DFT results

formula	case	method	remark	result
indium gallium oxide (amorphous, 2 In per 1 Ga)	O atom (bonded to 3 In and 1 Ga; 2.66 Å from the defect) at interstitial H (charge -1; as H on metal; nearest metals Ga at 1.6 Å, In at 2.5 Å, In at 2.8 Å, In at 3.0 Å and Ga at 3.2 Å)	DFT (r2SCAN)	such values missed their lab check; a learned potential made the glass; usually not the lowest form at this charge	¹⁷O NMR quadrupolar coupling parameter C_Q 2.07 MHz; EFG asymmetry parameter η 0.40
indium gallium oxide (amorphous, 1 In per 5 Ga)	O atom (bonded to 3 Ga; 3.18 Å from the defect) at an O vacancy (charge +2; the missing O was bonded to 3 Ga; nearest metals Ga at 1.6 Å, Ga at 2.4 Å, Ga at 3.1 Å, In at 3.3 Å and Ga at 3.6 Å)	DFT (r2SCAN)	such values missed their lab check; a learned potential made the glass; includes a lasting rearrangement of the glass	¹⁷O NMR quadrupolar coupling parameter C_Q 5.60 MHz; EFG asymmetry parameter η 0.57
amorphous In-Ga-Zn oxide (In:Ga:Zn = 1:3:6)	O atom (bonded to 1 In, 1 Ga and 1 Zn; to 1 In, 1 Ga and 2 Zn without the defect; 2.62 Å from the defect) at an O vacancy holding one H (charge -1; as H on metal; the missing O was bonded to 3 In and 1 Zn; nearest metals In at 2.1 Å, Zn at 2.3 Å, In at 2.4 Å, In at 2.4 Å and In at 3.1 Å)	LAK on r²SCAN geometries	such values missed their lab check; a learned potential made the glass; it may ionize in a larger cell; metals trap two of the electrons, and in HSE06 such forms are almost never as stable as charge +1	¹⁷O NMR quadrupolar coupling parameter C_Q 3.53 MHz
indium zinc oxide (amorphous, 1 In per 1 Zn)	O atom (bonded to 1 In and 3 Zn; 2.77 Å from the defect) at interstitial H (charge -1; as H on metal; nearest metals In at 1.8 Å, In at 1.9 Å, Zn at 2.9 Å, Zn at 3.0 Å and Zn at 3.2 Å)	DFT (r2SCAN)	such values missed their lab check; a learned potential made the glass; usually not the lowest form at this charge	¹⁷O NMR quadrupolar coupling parameter C_Q 2.27 MHz; EFG asymmetry parameter η 0.68
InGaZnO₄ (amorphous)	O atom (bonded to 2 In and 1 Ga; 3.38 Å from the defect) at an O vacancy with one H 2.2 Å away (charge -1; as H on metal; the missing O was bonded to 1 In, 1 Ga and 1 Zn; the metals nearest to the vacant site are In at 1.6 Å, Ga at 1.7 Å, Zn at 2.5 Å, Zn at 2.7 Å and Ga at 3.7 Å)	HSE06 on r²SCAN geometries	such values missed their lab check; a learned potential made the glass; metals trap two of the electrons, and in HSE06 such forms are almost never as stable as charge +1	¹⁷O NMR quadrupolar coupling parameter C_Q 5.97 MHz
gallium zinc oxide (amorphous, 5 Ga per 1 Zn)	O atom (bonded to 3 Ga at 1.85 to 1.95 Å) (the lower in coupling of 2 such), pristine, quenched model 8	LAK on r²SCAN geometries	such values missed their lab check; a learned potential made the glass	¹⁷O NMR quadrupolar coupling parameter C_Q 4.92 MHz
amorphous In-Zn oxide (In:Zn = 1:5)	O atom (bonded to 4 Zn; 2.07 Å from the defect) at interstitial H (charge +1; as a hydroxyl; nearest metals Zn at 2.4 Å, Zn at 2.5 Å, Zn at 2.5 Å, Zn at 2.6 Å and Zn at 2.6 Å)	LAK on r²SCAN geometries	such values missed their lab check; a learned potential made the glass; includes a lasting rearrangement of the glass	¹⁷O NMR quadrupolar coupling parameter C_Q 2.59 MHz
indium gallium oxide (amorphous, 3 In per 1 Ga)	O atom (bonded to 2 In and 1 Ga at 1.90 to 2.19 Å), pristine, quenched model 6	r²SCAN with semicore states	such values missed their lab check; a learned potential made the glass	¹⁷O NMR quadrupolar coupling parameter C_Q 4.89 MHz
amorphous oxide with a metal composition of In:Ga:Zn = 2:1:2	O atom (bonded to 1 In and 3 Zn; 3.93 Å from the defect) at an O vacancy (charge +2; the missing O was bonded to 1 In, 1 Ga and 2 Zn; nearest metals Ga at 2.1 Å, Zn at 2.4 Å, In at 2.6 Å, Zn at 2.8 Å and In at 3.1 Å)	DFT (r2SCAN)	such values missed their lab check; a learned potential made the glass; includes a lasting rearrangement of the glass	¹⁷O NMR quadrupolar coupling parameter C_Q -1.79 MHz; EFG asymmetry parameter η 0.86
amorphous oxide with a metal composition of In:Ga:Zn = 2:3:1	O atom (of a hydroxyl; neighbours Ga at 1.88 Å (which has 4 O), In at 2.17 Å (5 O); H at 0.983 Å; 0.98 Å from the defect) at an O vacancy holding two H (charge +2; as one H on metal and a hydroxyl; the missing O was bonded to 1 In and 2 Ga; nearest metals Ga at 1.9 Å, In at 1.9 Å, Ga at 3.1 Å, Ga at 3.2 Å and Ga at 3.6 Å)	DFT (r2SCAN)	such values missed their lab check; a learned potential made the glass; includes a lasting rearrangement of the glass	¹⁷O NMR quadrupolar coupling parameter C_Q 7.32 MHz; EFG asymmetry parameter η 0.56
indium gallium oxide (amorphous, 1 In per 2 Ga)	O atom (bonded to 1 In and 2 Ga; 3.96 Å from the defect) at an O vacancy (charge +2; the missing O was bonded to 3 Ga; nearest metals Ga at 2.2 Å, Ga at 2.6 Å, Ga at 2.6 Å, Ga at 3.1 Å and Ga at 3.2 Å)	HSE06 on r²SCAN geometries	such values missed their lab check; a learned potential made the glass; includes a lasting rearrangement of the glass	¹⁷O NMR quadrupolar coupling parameter C_Q 5.14 MHz
amorphous oxide with a metal composition of In:Ga:Zn = 3:2:1	O atom (bonded to 1 In, 1 Ga and 1 Zn at 1.84 to 2.13 Å), pristine, quenched model 5	LAK on r²SCAN geometries	such values missed their lab check; a learned potential made the glass	¹⁷O NMR quadrupolar coupling parameter C_Q -4.38 MHz
amorphous In2O3	O atom (bonded to 4 In; 3.79 Å from the defect) at two interstitial H from a split H2 (charge 0; as one H on metal and a hydroxyl; the metals nearest to either H are In at 1.7 Å, In at 2.7 Å, In at 2.8 Å, In at 2.9 Å and In at 3.2 Å)	LAK on r²SCAN geometries	such values missed their lab check; a learned potential made the glass; includes a lasting rearrangement of the glass; the sign means little, as η is near 1	¹⁷O NMR quadrupolar coupling parameter C_Q -2.28 MHz
amorphous oxide with a metal composition of In:Ga:Zn = 3:1:1	O atom (bonded to 1 In, 1 Ga and 1 Zn; 2.64 Å from the defect) at an O vacancy (charge 0; the missing O was bonded to 1 In and 2 Ga; nearest metals In at 1.5 Å, Ga at 1.6 Å, Ga at 2.4 Å, Zn at 2.7 Å and In at 3.4 Å)	DFT (r2SCAN)	such values missed their lab check; a learned potential made the glass; the sign means little, as η is near 1	¹⁷O NMR quadrupolar coupling parameter C_Q -3.66 MHz; EFG asymmetry parameter η 0.96
amorphous oxide with a metal composition of In:Ga:Zn = 10:1:1	O atom (bonded to 3 In and 1 Ga at 1.95 to 2.20 Å), pristine, quenched model 6	r²SCAN with semicore states	such values missed their lab check; a learned potential made the glass	¹⁷O NMR quadrupolar coupling parameter C_Q 3.48 MHz
amorphous oxide with a metal composition of In:Ga:Zn = 4:2:3	O atom (bonded to 2 Ga and 2 Zn; 3.05 Å from the defect) at an O vacancy holding one H (charge -1; as H on metal; the missing O was bonded to 2 In and 2 Zn; nearest metals In at 1.7 Å, In at 2.1 Å, Zn at 2.3 Å, Zn at 2.3 Å and In at 3.2 Å)	DFT (r2SCAN)	such values missed their lab check; a learned potential made the glass; metals trap two of the electrons, and in HSE06 such forms are almost never as stable as charge +1; the sign means little, as η is near 1	¹⁷O NMR quadrupolar coupling parameter C_Q -2.75 MHz; EFG asymmetry parameter η 0.99
indium gallium oxide (amorphous, 1 In per 1 Ga)	O atom (bonded to 2 In and 1 Ga; 2.62 Å from the defect) at interstitial H (charge -1; as H on metal; nearest metals In at 1.8 Å, In at 2.0 Å, Ga at 3.1 Å, Ga at 3.5 Å and Ga at 3.7 Å)	LAK on r²SCAN geometries	such values missed their lab check; a learned potential made the glass; usually not the lowest form at this charge	¹⁷O NMR quadrupolar coupling parameter C_Q 4.16 MHz
gallium zinc oxide (amorphous, 1 Ga per 1 Zn)	O atom (bonded to 1 Ga and 2 Zn; 3.20 Å from the defect) at an O vacancy (charge +2; the missing O was bonded to 1 Ga and 3 Zn; nearest metals Ga at 2.1 Å, Zn at 2.7 Å, Zn at 2.8 Å, Zn at 2.9 Å and Ga at 3.2 Å)	HSE06 on r²SCAN geometries	such values missed their lab check; a learned potential made the glass; includes a lasting rearrangement of the glass	¹⁷O NMR quadrupolar coupling parameter C_Q 5.82 MHz
amorphous oxide with a metal composition of In:Ga:Zn = 1:1:2	O atom (bonded to 3 In; to 4 In without the defect; 3.74 Å from the defect) at interstitial H (charge +1; as a hydroxyl; nearest metals Ga at 2.4 Å, Zn at 2.5 Å, Ga at 2.7 Å, Zn at 2.8 Å and In at 2.9 Å)	DFT (r2SCAN)	such values missed their lab check; a learned potential made the glass	¹⁷O NMR quadrupolar coupling parameter C_Q -3.70 MHz; EFG asymmetry parameter η 0.80
amorphous In-Ga-Zn oxide (In:Ga:Zn = 4:1:1)	O atom (bonded to 4 In; 3.19 Å from the defect) at interstitial H (charge -1; as H on metal; nearest metals In at 1.8 Å, In at 3.1 Å, In at 3.4 Å, In at 3.5 Å and In at 3.5 Å)	LAK on r²SCAN geometries	such values missed their lab check; a learned potential made the glass; usually not the lowest form at this charge; the sign means little, as η is near 1	¹⁷O NMR quadrupolar coupling parameter C_Q 2.49 MHz
gallium zinc oxide (amorphous, 1 Ga per 5 Zn)	O atom (bonded to 1 Ga and 3 Zn; 2.79 Å from the defect) at an O vacancy (charge 0; the missing O was bonded to 4 Zn; nearest metals Zn at 1.5 Å, Zn at 1.7 Å, Zn at 2.4 Å, Zn at 2.9 Å and Zn at 3.0 Å)	HSE06 on r²SCAN geometries	such values missed their lab check; a learned potential made the glass; includes a lasting rearrangement of the glass	¹⁷O NMR quadrupolar coupling parameter C_Q -1.66 MHz
amorphous In-Zn oxide (In:Zn = 2:1)	O atom (bonded to 4 In at 2.13 to 2.48 Å), defect-free, quenched sample 8	LAK on r²SCAN geometries	such values missed their lab check; a learned potential made the glass	¹⁷O NMR quadrupolar coupling parameter C_Q 3.27 MHz
amorphous In-Zn oxide (In:Zn = 1:2)	O atom (bonded to 2 In and 2 Zn at 2.02 to 2.08 Å), defect-free, quenched sample 6	r²SCAN with semicore states	such values missed their lab check; a learned potential made the glass	¹⁷O NMR quadrupolar coupling parameter C_Q 2.45 MHz
amorphous Ga-Zn oxide (Ga:Zn = 1:2)	O atom (bonded to 1 Ga and 2 Zn at 1.81 to 1.90 Å) (the higher in coupling of 2 such), defect-free, quenched sample 7	LAK on r²SCAN geometries	such values missed their lab check; a learned potential made the glass	¹⁷O NMR quadrupolar coupling parameter C_Q 4.88 MHz
amorphous oxide with a metal composition of In:Ga:Zn = 1:3:2	O atom (bonded to 1 In and 2 Ga; 3.78 Å from the defect) at an O vacancy (charge +2; the missing O was bonded to 1 In, 2 Ga and 1 Zn; nearest metals In at 2.1 Å, Zn at 2.3 Å, Ga at 2.4 Å, Ga at 2.4 Å and In at 2.8 Å)	LAK on r²SCAN geometries	such values missed their lab check; a learned potential made the glass	¹⁷O NMR quadrupolar coupling parameter C_Q 3.20 MHz
indium zinc oxide (amorphous, 5 In per 1 Zn)	O atom (bonded to 3 In; to 4 In without the defect; 1.62 Å from the defect) at interstitial H (charge +1; as a hydroxyl; nearest metals Zn at 2.4 Å, In at 2.6 Å, In at 2.7 Å, In at 2.8 Å and Zn at 2.8 Å)	DFT (r2SCAN)	such values missed their lab check; a learned potential made the glass	¹⁷O NMR quadrupolar coupling parameter C_Q 3.88 MHz; EFG asymmetry parameter η 0.46
amorphous oxide with a metal composition of In:Ga:Zn = 2:1:3	O atom (bonded to 4 Zn at 1.85 to 2.03 Å), pristine, quenched model 5	r²SCAN with semicore states	such values missed their lab check; a learned potential made the glass; the sign means little, as η is near 1	¹⁷O NMR quadrupolar coupling parameter C_Q 1.85 MHz
Ga₂O₃ (amorphous)	O atom (bonded to 3 Ga; 3.16 Å from the defect) at an O vacancy (charge +2; the missing O was bonded to 3 Ga; nearest metals Ga at 1.6 Å, Ga at 2.0 Å, Ga at 2.1 Å, Ga at 3.6 Å and Ga at 3.6 Å)	LAK on r²SCAN geometries	such values missed their lab check; a learned potential made the glass; includes a lasting rearrangement of the glass; the sign means little, as η is near 1	¹⁷O NMR quadrupolar coupling parameter C_Q 4.66 MHz
gallium zinc oxide (amorphous, 2 Ga per 1 Zn)	O atom (bonded to 2 Ga and 2 Zn at 1.88 to 2.26 Å), pristine, quenched model 4	LAK on r²SCAN geometries	such values missed their lab check; a learned potential made the glass	¹⁷O NMR quadrupolar coupling parameter C_Q 1.80 MHz
amorphous oxide with a metal composition of In:Ga:Zn = 3:1:2	O atom (bonded to 2 In and 1 Zn; 3.72 Å from the defect) at interstitial H (charge -1; as a hydroxyl; nearest metals In at 2.5 Å, In at 2.6 Å, Zn at 2.6 Å, Zn at 2.7 Å and Zn at 2.7 Å)	LAK on r²SCAN geometries	such values missed their lab check; a learned potential made the glass; metals trap two of the electrons, and in HSE06 such forms are almost never as stable as charge +1; includes a lasting rearrangement of the glass	¹⁷O NMR quadrupolar coupling parameter C_Q 4.95 MHz
amorphous oxide with a metal composition of In:Ga:Zn = 2:2:1	O atom (bonded to 1 In and 2 Ga; 2.81 Å from the defect) at interstitial H (charge -1; as a hydroxyl; nearest metals In at 2.6 Å, Ga at 2.7 Å, In at 2.8 Å, Ga at 2.8 Å and In at 2.8 Å)	LAK on r²SCAN geometries	such values missed their lab check; a learned potential made the glass; metals trap two of the electrons, and in HSE06 such forms are almost never as stable as charge +1; includes a lasting rearrangement of the glass	¹⁷O NMR quadrupolar coupling parameter C_Q 4.70 MHz
amorphous oxide with a metal composition of In:Ga:Zn = 1:4:1	O atom (bonded to 1 In and 2 Ga at 1.82 to 2.13 Å), pristine, quenched model 7	r²SCAN with semicore states	such values missed their lab check; a learned potential made the glass	¹⁷O NMR quadrupolar coupling parameter C_Q 5.03 MHz